Simulation summary

r2SCAN meta-GGA run on 2H-CuAlO2 (P63/mmc) finished: mean linear thermal expansion at 300 K in the full quasi-harmonic approximation by r2SCAN = 6.6 10⁻⁶/K, share of the positive part of the expansion at 300 K that modes with a negative Grüneisen parameter cancel, by r2SCAN = 0.00 %, ratio of the lattice thermal conductivity to the linear expansion at 300 K in r2SCAN = 9.85 MW/m; vs experiment: CuAlO2 (delafossite, R-3m): linear thermal expansion coefficient = 4.1 10⁻⁶/K (along c)
r2SCAN meta-GGA run on Mg4P6N12Te (I-43m) finished: mean linear thermal expansion at 300 K in the full quasi-harmonic approximation by r2SCAN = 2.6 10⁻⁶/K, share of the positive part of the expansion at 300 K that modes with a negative Grüneisen parameter cancel, by r2SCAN = 12 %
r2SCAN meta-GGA run on Sm4MgGa6Al6 (Im-3m) finished: mean linear thermal expansion at 300 K in the full quasi-harmonic approximation by r2SCAN = 16.3 10⁻⁶/K, share of the positive part of the expansion at 300 K that modes with a negative Grüneisen parameter cancel, by r2SCAN = 0.00 %, thermal pressure coefficient with every mode excited by r2SCAN = 3.41 MPa/K
r2SCAN meta-GGA run on AuScO2 (R-3m) finished: mean linear thermal expansion at 300 K in the full quasi-harmonic approximation by r2SCAN = 5.8 10⁻⁶/K, share of the positive part of the expansion at 300 K that modes with a negative Grüneisen parameter cancel, by r2SCAN = 12 %, ratio of the lattice thermal conductivity to the linear expansion at 300 K in r2SCAN = 3.11 MW/m
r2SCAN meta-GGA run on LaTaO4 (C2/c) finished: mean linear thermal expansion at 300 K in the full quasi-harmonic approximation by r2SCAN = 11.3 10⁻⁶/K, share of the positive part of the expansion at 300 K that modes with a negative Grüneisen parameter cancel, by r2SCAN = 0.00 %, lowest thermal expansion in any direction at 300 K by r2SCAN = -8.0 10⁻⁶/K, highest thermal expansion in any direction at 300 K by r2SCAN = 21.5 10⁻⁶/K, thermal expansion along the least expanding axis at 300 K by r2SCAN = -8.0 10⁻⁶/K; vs experiment: LaTaO4 (layered perovskite): linear thermal expansion coefficient = 5.33 10⁻⁶/K (dilatometry)
r2SCAN meta-GGA run on YThB5 (P21/c) finished: mean linear thermal expansion at 300 K in the full quasi-harmonic approximation by r2SCAN = 6.0 10⁻⁶/K, share of the positive part of the expansion at 300 K that modes with a negative Grüneisen parameter cancel, by r2SCAN = 0.00 %, thermal pressure coefficient from 300 to 1000 K by r2SCAN = 3.08 MPa/K
r2SCAN meta-GGA run on PdPb (P63/mmc) finished: mean linear thermal expansion at 300 K in the full quasi-harmonic approximation by r2SCAN = 16.9 10⁻⁶/K, share of the positive part of the expansion at 300 K that modes with a negative Grüneisen parameter cancel, by r2SCAN = 2 %
r2SCAN meta-GGA run on WC-type VN (P-6m2) finished: mean linear thermal expansion at 300 K in the full quasi-harmonic approximation by r2SCAN = 4.9 10⁻⁶/K, share of the positive part of the expansion at 300 K that modes with a negative Grüneisen parameter cancel, by r2SCAN = 0.00 %; vs experiment: VN (Fm-3m): linear thermal expansion coefficient = 8.1 10⁻⁶/K (293 to 1373 K, porosity 4.5%)
r2SCAN meta-GGA run on orthorhombic perovskite BaCeO3 (Pnma) finished: mean linear thermal expansion at 300 K in the full quasi-harmonic approximation by r2SCAN = 9.5 10⁻⁶/K, share of the positive part of the expansion at 300 K that modes with a negative Grüneisen parameter cancel, by r2SCAN = 0.00 %, lowest thermal expansion in any direction at 300 K by r2SCAN = 5.9 10⁻⁶/K, highest thermal expansion in any direction at 300 K by r2SCAN = 11.4 10⁻⁶/K, spread of the thermal expansion among the three axes at 300 K by r2SCAN = 5.5 10⁻⁶/K, thermal expansion along the least expanding axis at 300 K by r2SCAN = 5.9 10⁻⁶/K; vs experiment: linear thermal expansion coefficient = 11.2 10⁻⁶/K (298 to 1000 K)
r2SCAN meta-GGA run on CaCuPt2O6 (Cmmm) finished: mean linear thermal expansion at 300 K in the full quasi-harmonic approximation by r2SCAN = 5.3 10⁻⁶/K, share of the positive part of the expansion at 300 K that modes with a negative Grüneisen parameter cancel, by r2SCAN = 0.00 %, ratio of the lattice thermal conductivity to the linear expansion at 300 K in r2SCAN = 7.40 MW/m
r2SCAN meta-GGA run on Cs2CaCdF6 (Fm-3m) finished: mean linear thermal expansion at 300 K in the full quasi-harmonic approximation by r2SCAN = 16.9 10⁻⁶/K, share of the positive part of the expansion at 300 K that modes with a negative Grüneisen parameter cancel, by r2SCAN = 1 %, thermal pressure coefficient with every mode excited by r2SCAN = 2.87 MPa/K
r2SCAN meta-GGA run on CrTiN2 (R-3m) finished: mean linear thermal expansion at 300 K in the full quasi-harmonic approximation by r2SCAN = 6.6 10⁻⁶/K, share of the positive part of the expansion at 300 K that modes with a negative Grüneisen parameter cancel, by r2SCAN = 0.00 %